DFT results

r2SCAN ΔSCF on r2SCAN+rVV10 geometries run on hydroxylated (0001) surface of wurtzite ZnO with 5.6 bridging OH groups per nm², I atom (in I3Sn; bonded to Sn, and to Zn of the surface; one of 2 alike) of the adsorbed product of the step O-H* + SnI4 → O-SnI3* + HI, θ = 0.92 nm⁻² (remark: its lab check passed, but had no case like this; the slab has an unscreened polarization field; the slab's own field lowers the top's lines by roughly 0.2 eV against the substrate's; the product may have lower forms) finished: core-level I 3d5/2 binding energy (from the vacuum level of the adsorbate-free surface, calibrated to one measured line) = 622.98 eV
RPBE//r2SCAN+rVV10 run on (0001) surface of β-Si₃N₄ terminated by F (6.0 nm⁻²) and NH (6.0 nm⁻²), etch step (*N)2SiF2 + H(g) → (*N)SiF2• + *NH (H• breaking the Si-N back bond, from the N side; once the site has reacted with 1 HF; the site also has a dative bond to *NH2), periodic slab with a lateral area of 1.50 nm² (remark: not checked against measurements) finished: adsorption energy before reaction (negative if bound) = 0.05 eV, reaction energy (from the separated reactants to the product) = 0.89 eV, reaction energy (from the separated reactants to the product, at the best site found) = -0.28 eV
r2SCAN+rVV10 run on otherwise adsorbate-free Ge(001)-(2×1), reaction B(C2H5)2* → BC2H5* + H* + C2H4(g) (β-hydride elimination; the group's β H atom goes to a surface Ge atom that is three or more bonds from its site) at the two atoms of one dimer (Ge-B(C2H5)2 and Ge-H), 2.56 nm² slab cell (remark: its electronic state is in doubt; the saddle covers only part of the step) finished: zero-point correction to the activation barrier = -0.20 eV
r2SCAN ΔSCF on r2SCAN+rVV10 geometries run on bare monoclinic HfO2(-111), Cl atom (in C2H6ClSi; bonded to Si, and to Hf of the surface) of reacted SiMe2Cl2 (split into C2H6ClSi (on Hf and O) and Cl (on Hf)), coverage 0.76 per nm² (remark: its lab check passed, but had no case like this; other products may be lower) finished: core-level Cl 2p3/2 binding energy (from the vacuum level of the adsorbate-free surface, calibrated to one measured line) = 205.26 eV
r2SCAN+rVV10 run on RuO4 adsorbed on Si(111), with one Cl on each top Si atom, coverage 0.87 per nm², intact (remark: at best metastable, as a reacted form is lower in r2SCAN+rVV10) finished: deformation energy of the surface = 0.00 eV, deformation energy of the adsorbate = 0.00 eV, interaction energy of the deformed adsorbate and surface = -0.27 eV, nonlocal dispersion term of the adsorption energy = -0.18 eV, zero-point energy change on adsorption = 0.01 eV, highest harmonic wavenumber of the adsorbate = 986 cm-1
r2SCAN+rVV10 run on pristine Mo(110), band of the rock of NH2 bonded to two Mo (one mode per cell) at the reacting site before the step NH2* → NH* + H* (earlier: NH2 is adsorbed alone), lateral cell size 1.1 nm² (remark: not checked against measurements) finished: infrared intensity (per cell, field normal to the surface) = 0.0 km/mol
rev-vdW-DF2 run on α-cristobalite SiO2(101) with 4.9 single silanols per nm², band of the Si-O stretch of OH bonded to Si (mixed with the motion of the slab's own bonds; 3 modes per cell) at the reacting site before the step Hf-O-H* + ZnEt2 → Hf-O-ZnEt* + C2H6 (earlier: HfCl4 binds at O-H and loses Cl as HCl, then H2O replaces the grafted group's Cl with OH, releasing HCl (three times)), 1.6 nm² cell (remark: not checked against measurements) finished: infrared intensity (per cell, field normal to the surface) = 130 km/mol
DFT-HSE06 run on CO_S in free-standing monolayer 1T-HfS₂ (remark: one charge is never the lowest in HSE06 (negative U); such values missed their lab check) finished: transition level above valence band (+2/+1) = 1.32 eV, transition level below conduction band (+2/+1) = 0.86 eV, transition level relative to the vacuum level (+2/+1) = -5.74 eV
HSE06 on r2SCAN geometries run on AlAs (F-43m), interstitial Zn at the As core of the 90° Shockley partial, Burgers vector 1/6⟨112⟩, line along ⟨110⟩, glide plane (111), core structure: glide set, with the double-period reconstruction, one defect per 16.1 Å of line (remark: not checked against measurements) finished: most stable charge state (at the core, Fermi level at mid-gap) = -2 e, most stable charge state (in the bulk, Fermi level at mid-gap) = 2 e, transition level above the bulk valence band (+2/0, in the bulk) = 1.34 eV
rev-vdW-DF2 run on H₂O* on Al/Co-terminated CoAl(110) precovered with 13.2 O*/nm², simulation cell of 0.91 nm² in the surface plane (remark: this method missed its lab check on clean surfaces; the surface itself rearranges; the layer rearranges into a higher form than its reference, and a lower one may exist; may include a further rebuilding of the surface) finished: adsorption energy (negative if bound) = -1.61 eV, change in adsorption energy from the clean surface (positive if weaker) = -1.16 eV
RPBE on r2SCAN geometries run on MoN (Pnma), substitutional Pd impurity at the Mo site (Pd_{Mo}), chemical potentials bounded by the elemental phases or spontaneous vacancy formation, competing compounds not considered (remark: not checked against measurements; the perfect host can distort, which makes this less sure) finished: solution energy (Mo-rich, Pd from bulk Pd) = 2.73 eV, solution energy (N-rich, Pd from bulk Pd) = 2.29 eV
TASK on r2SCAN geometries run on GaAlAs2 (P-4m2) with Si on 3.12% of the Ga sites (3.4×10²⁰ cm⁻³), ordered alloy, periodic array of neutral dopants, at the undoped r2SCAN lattice, no spin-orbit coupling (remark: the same calculation in HSE06 missed its lab check) finished: theoretical change in the band gap (undoped host with as many electrons in jellium) = -0.008 eV